| Formula | Space group | Case | Method | Remark | E_f [eV per atom] |
|---|---|---|---|---|---|
| NiCu2Al3 | P4/mmm | - | HSE06 | doubtful: it includes the strain energy of another functional's geometry | -0.39 |
| IrPS3Se | C2/m | - | r2SCAN+D3(BJ) | - | -0.42 |
| SrZn2As2 | I4/mmm | - | PET-OMAD-S (machine-learned potential) | - | -0.61 |
| Cd3ZnSe3Te | Cm | - | PBEsol | - | -0.52 |
| Zn4Ga6AlIn5 | C2/m | - | r2SCAN | - | 0.15 |
| Ca3Ag2 | P4/mbm | - | MS0 | doubtful: it includes the strain energy of another functional's geometry | -0.30 |
| Mo4ReS8Se2 | Cm | isolated sheet, thickness 1 layer | r2SCAN+D3(BJ) | - | -0.79 |
| stannite Cu2ZnGeSe4 | I-42m | - | PBEsol | - | -0.34 |